DFT results

At the r2SCAN on r2SCAN+rVV10 geometries level, a surface C atom (bonded to 3 H, and to C of the adsorbate; 0.6 Å below the adsorbate-free surface's top heavy atom) beside reacted CO2 (turned into C2H3O2 (with CH3 from the slab, on Si)) on TMS-functionalized α-cristobalite SiO2(101) with 2.4 O-TMS and 2.4 OH per nm² (coverage 0.61 per nm²) (remark: one of several forms of this termination; other products may be lower) shows a ground-state Bader charge of C of -0.01 e and a Bader charge of C with the core hole (hole charge included) of -1.13 e.

According to optB88-vdW//rev-vdW-DF2, C6H6 adsorbed on Ni(111) (remark: the same calculation in rev-vdW-DF2 missed its lab check) has an E_ads (negative if bound) of -1.63 eV and a ΔE_form (ref. CH4(g) and H2(g)) of 4.65 eV.

According to HSE06-D3(BJ)//r2SCAN+rVV10, the reaction [C2H3O2]* + Hf(OtBu)4 → OtBu* + [C2H3O2]Hf(OtBu)3* (Hf(OtBu)4 = tetrakis(tert-butoxo)hafnium) at a full inhibitor layer of acetic acid (bound by AcOH + OH* → C2H3O2* + H2O; 6.7 per nm²) on a-HfO2 slab with 6.7 surface OH per nm² (1.19 nm² cell) (remark: not checked against measurements; from a constrained structure, not a true saddle; one patch of a glass that a learned potential made; other bonds change too) has a transition-state energy referenced to the reactants at infinite separation of 1.04 eV.

At the rev-vdW-DF2 level, CC(O)CO(ads) on Mo(111) shows a q_Bader(ads) of -2.55 e, a ΔΦ upon adsorption (1 adsorbate per 1.2 nm²) of 0.20 eV and a maximum harmonic vibrational wavenumber of the adsorbate of 1262 cm^-1.